{"formula": "tetragonal Cu6HfSb", "sg": "P4/mmm", "case": "in the HfNi6Sb lattice", "xc": "WC", "density of states within about 0.2 eV of the Fermi level [states/eV per atom]": 0.420}
{"formula": "trigonal Ag2YbP2", "sg": "P-3m1", "xc": "GGA-PBEsol", "density of states within about 0.2 eV of the Fermi level [states/eV per atom]": 0.907, "shear modulus (Hill average) [GPa]": 36.47, "Young's modulus (Hill average) [GPa]": 96.32, "elastic constant C11 [GPa]": 140.6, "elastic constant C12 [GPa]": 61.53, "elastic constant C13 [GPa]": 69.93}
{"formula": "Ti6IrCu", "sg": "I4/mmm", "xc": "rVV10", "density of states within about 0.2 eV of the Fermi level [states/eV per atom]": 0.993}
{"formula": "monoclinic PdTaTe4", "sg": "Cm", "case": "(100) plane strained biaxially by +0.5%", "xc": "LDA", "density of states within about 0.2 eV of the Fermi level [states/eV per atom]": 0.556}
{"formula": "tetragonal Al4Ba", "sg": "I4/mmm", "xc": "vdW-DF-C09", "density of states within about 0.2 eV of the Fermi level [states/eV per atom]": 0.281}
{"formula": "tetragonal Cu2SiTe4", "sg": "I-42m", "xc": "HSE06", "density of states within about 0.2 eV of the Fermi level [states/eV per atom]": 0.508}
{"formula": "rhombohedral InRu4Nb3", "sg": "R-3m", "xc": "HSE03", "density of states within about 0.2 eV of the Fermi level [states/eV per atom]": 0.803, "shear modulus (Hill average) [GPa]": 58.40, "Young's modulus (Hill average) [GPa]": 162.0, "elastic constant C11 [GPa]": 358.6, "elastic constant C12 [GPa]": 193.9, "elastic constant C13 [GPa]": 169.0}
{"formula": "YTiZrIr2", "sg": "I-4m2", "xc": "HSE03", "density of states within about 0.2 eV of the Fermi level [states/eV per atom]": 0.773}